Simulation summary

GFN1-xTB (tight binding) run on In3GaN3As (Amm2, #38), +3% shear deformation between [001] and [100] finished: energy relative to the unstrained structure = 1.038 meV atom⁻¹, shear stress component = 0.639 GPa
PBE run on BeAl2P2S (P-6m2, #187) (remark: without LO-TO splitting) finished: ω_max(Γ) = 878 1/cm